First-principles data

According to OFR2, Ga5NPAs3 in P1 (P1 order with 45% unlike pairs) (remark: doubtful: it includes the strain energy of another functional's geometry) has an energy relative to the Cm order with 42% unlike pairs of 1.892 meV/atom.

According to DFT-PBEsol, rhombohedral AlLaO3 (+2.4% shear strain between [1-100] and [11-20]) has a mean electron mass of 0.63 m_e.